Compound & Theory & Remark & log10 of the permeation rate per pore in s⁻¹ from the gas at 1 bar and 25 °C & log10 of the pre-exponential factor in s⁻¹ for permeation per pore from the gas at 1 bar and 25 °C & log10 of the permeation rate per pore in s⁻¹ from the gas at 1 bar and 400 °C & log10 of the pre-exponential factor in s⁻¹ for permeation per pore from the gas at 1 bar and 400 °C \\
\hline
one H2 molecule on free-standing graphene with a divacancy whose 4 rim atoms are replaced by O & transition-state theory on r2SCAN+rVV10 & not checked against measurements; rough, by a factor of ten or more; no tunnelling & -32.4 & 3.8 & -10.7 & 5.3 \\